Simulation summary

Compound; Space group; Case; observed; Theory; Remark; Result
InGaS2; -; atomically thin sheet; -; LDA; -; calculated minimum direct band gap 2.060 eV
Ga3V3N8; P-6, #174; biaxial ε∥ = +1%, (0001) plane; -; GGA-PBEsol; -; "E_strained − E_unstrained 1.975 meV per atom; half-trace of the in-plane stress tensor (compression negative) 2.671 GPa"
Sn2SiGeSe8; -; atomically thin sheet, both in-plane lattice constants changed by +4.8%; -; HSE; -; calculated bandgap 0.84 eV
Pb3CdSe4; C2/m; +3% biaxial strain in the (100) plane; -; GGA-PBE; -; "E_strained − E_unstrained 10.55 meV per atom; half-trace of the in-plane stress tensor (compression negative) 1.906 GPa"
14H-SiC; P3m1, #156; biaxial ε∥ = +3%, (0001) plane; unstrained SiC (alpha, wurtzite, P63mc): electron mass = 0.6 m_e (300 K); GGA-PBE; doubtful: the result may have an error that comes from the set-up or the analysis; electron band mass 0.45 m₀
InB4Sb5; Cm, #8; -; -; GGA-PBEsol; -; average of the 4 shortest interatomic distances from the B site 2.293 Å
CdSnGe2O7; C2, #5; -; -; GGA-PBEsol; -; calculated minimum direct band gap 1.933 eV
Zn2AsBr; P2, #3; (001) plane strained biaxially by +1.6%, remaining dimensions unchanged; -; PBE+D3(BJ); -; "average nearest-neighbor distance ⟨dNN⟩ 2.425 Å; d_min(As–first shell) 2.384 Å; largest As–ligand distance in the first coordination shell 2.554 Å"